{"compound": "amorphous GaZnO_x (Ga/Zn = 2/1)", "system": "O atom (bonded to 3 Ga and 1 Zn; 3.31 Å from the defect) at an O vacancy (charge +2; the missing O was bonded to 2 Ga and 1 Zn; nearest metals Ga at 1.9 Å, Ga at 2.2 Å, Zn at 2.5 Å, Ga at 3.4 Å and Ga at 3.5 Å)", "method": "HSE06 on r²SCAN geometries", "remark": "such values missed their lab check; a learned potential made the glass", "NQCC C_Q for ¹⁷O [MHz]": 2.41}
{"compound": "amorphous In-Ga oxide (In:Ga = 2:1)", "system": "O atom (bonded to 2 In and 2 Ga; 2.64 Å from the defect) at an O vacancy holding one H (charge +1; as H on metal; the missing O was bonded to 2 In and 2 Ga; nearest metals Ga at 2.0 Å, In at 2.0 Å, In at 2.2 Å, Ga at 2.5 Å and Ga at 3.7 Å)", "method": "HSE06 on r²SCAN geometries", "remark": "such values missed their lab check; a learned potential made the glass", "NQCC C_Q for ¹⁷O [MHz]": -2.44}
{"compound": "amorphous InZnO_x (In/Zn = 5/1)", "system": "O atom (bonded to 1 In and 3 Zn; 3.07 Å from the defect) at an O vacancy (charge +2; the missing O was bonded to 1 In and 2 Zn; nearest metals Zn at 2.0 Å, Zn at 2.1 Å, In at 2.3 Å, Zn at 3.2 Å and In at 3.6 Å)", "method": "r²SCAN", "remark": "such values missed their lab check; a learned potential made the glass", "NQCC C_Q for ¹⁷O [MHz]": -3.26, "electric field gradient asymmetry parameter": 0.29}
{"compound": "amorphous InGaO_x (In/Ga = 1/5)", "system": "O atom (bonded to 1 In and 3 Ga; 3.20 Å from the defect) at interstitial H (charge +1; as a hydroxyl; nearest metals Ga at 2.5 Å, In at 2.6 Å, Ga at 2.6 Å, Ga at 2.7 Å and In at 2.8 Å)", "method": "r²SCAN", "remark": "such values missed their lab check; a learned potential made the glass", "NQCC C_Q for ¹⁷O [MHz]": 5.25, "electric field gradient asymmetry parameter": 0.11}